First-principles data

MoO$_{2}$Cl$_{2}$ adsorbed on the CH$_{3}$-precovered Si-terminated Mo$_{3}$Si(110) surface (7.4 CH$_{3}$/nm²), slab area 1.35 × 10⁻¹⁴ cm² per cell by rev-vdW-DF2 (remark: the surface itself rearranges; the layer rearranges into a higher form than its reference, and a lower one may exist; the layer has a lower arrangement that the search missed) → shortest Mo_ads–Mo_surf distance 2.46 Å, minimum bond length from adsorbed-species molybdenum to surface silicon 2.76 Å, minimum bond length from adsorbed-species chlorine to surface silicon 2.38 Å, minimum bond length from adsorbed-species oxygen to surface silicon 1.76 Å, minimum bond length from adsorbed-species oxygen to surface molybdenum 2.18 Å, length of the longest Mo-Cl bond within the adsorbed species 2.51 Å
MoCp(CO)2(NO) adsorbed on Mo(321) precovered with 10.8 H per nm², slab area 1.67 × 10⁻¹⁴ cm² per cell by rev-vdW-DF2 (remark: an adsorbed state may be short-lived) → shortest Mo_ads–Mo_surf distance 2.93 Å, minimum bond length from adsorbed-species carbon to surface molybdenum 2.12 Å, minimum bond length from adsorbed-species oxygen to surface molybdenum 2.12 Å, minimum bond length from adsorbed-species nitrogen to surface molybdenum 2.04 Å, length of the longest Mo-C bond within the adsorbed species 2.35 Å, longest C–C bond in the adsorbed species 1.43 Å